Calculations on a Zn-for-In substitution (site 2 of 2) in tetragonal AuIn₃Pd₁₂ (P4/mmm) (1 in 6) with r²SCAN yield an a of 3.995 Å, a lattice parameter c of 15.72 Å, an average distance from the dopant site to its 12 nearest neighbors of 2.771 Å and a relative variation of the volume per atom of -1.111 %.

Calculations on tetragonal FO₃ScSr₂ (P4/nmm) with PBEsol yield a C13 of 68.38 GPa, a C33 of 173.5 GPa, a C44 of 38.58 GPa, a Poisson's ratio (Voigt–Reuss–Hill average) of 0.300, a longitudinal sound velocity vl (polycrystalline) of 6.025 km/s and a shear sound speed (polycrystalline) of 3.223 km/s.

With r2SCAN+rVV10, we obtain for a Mn-for-Mg substitution (3-fold site) in hexagonal BMg₃N₃ (1 in 24) a ΔE_sub of 1.22 eV.

Calculations on monoclinic N₈SiSnY₄Zn₂ (Cm) with PBEsol (remark: doubtful: the cell and its end members may not have kept one structure) yield a mixing enthalpy with respect to Pm Y₂ZnSnN₄ and Pm Y₂ZnSiN₄ of -2.777 meV/atom.

Calculations on a Pd-for-Ag substitution in tetragonal AgLa₄Zn₃ (P4/mmm) (1 in 4) with EV93 yield an average DOS within approximately ±0.4 eV of the Fermi level of 0.975 states/eV per atom.

Calculations on a neutral Co-on-Ni antisite (site 4 of 5) in Co3Ni5 (Pmm2) (32-atom cell) with r²SCAN yield an average DOS within approximately ±0.4 eV of the Fermi level of 0.998 states/eV per atom, a spin polarisation near the Fermi level of -73.19 %, a net spin magnetization integrated over the cell of 38.05 μ_B and a max. atomic spin moment ms of 2.001 μ_B.

With LDA, we obtain for an As-for-Se substitution (5-fold site) in orthorhombic MnSe (Amm2) (1 in 12) (remark: doubtful: the moment doesn't fit the electron count, so bands are partly filled on this k-mesh) a calculated largest spacing between adjacent energy levels near the Fermi level of 0.386 eV and a calculated E_LUMO − E_HOMO of 0.000 eV. When undoped MnSe (NaCl type, Fm-3m) is measured, the band gap is 2.5 eV.

Calculations on a Pb-for-In substitution (next to 4 As) in orthorhombic As₃In₄Sb (Pmm2) (1 in 16) with HSE06 yield a calculated E_LUMO − E_HOMO of 0.000 eV.